{"compound": "rhombohedral Mo3Fe3Al2", "space_group": "No. 166", "method": "DFT (PBEsol)", "enthalpy of formation [eV atom⁻¹]": -0.08}
{"compound": "WMo3S8", "space_group": "Imm2", "system": "+2.4% biaxial strain in the (010) plane", "method": "PBE+D3(BJ)", "distance from sulfur to the furthest atom in its first coordination sphere [Å]": 2.425, "(010) out-of-plane strain [%]": -0.784}
{"compound": "trigonal CdZn5O6", "space_group": "No. 156", "system": "in the MgZn5O6 lattice", "method": "MACE-MPA-0 (machine-learned potential)", "Hill shear modulus [GPa]": 28.28, "E_Hill [GPa]": 80.05, "C11 [GPa]": 197.6, "C12 [GPa]": 138.5, "C13 [GPa]": 130.8, "C33 [GPa]": 222.5}
{"compound": "rock-salt HfC", "space_group": "Fm-3m", "expt.": "Debye temperature = 461 K (NaCl type, 298 K, diffraction, X-ray Debye-Waller factors)", "method": "PET-OMAD-S (machine-learned potential)", "polycrystalline longitudinal sound velocity [km s⁻¹]": 5.841, "polycrystalline transverse sound velocity [km s⁻¹]": 3.520, "elastic Debye temperature θD [K]": 502.7}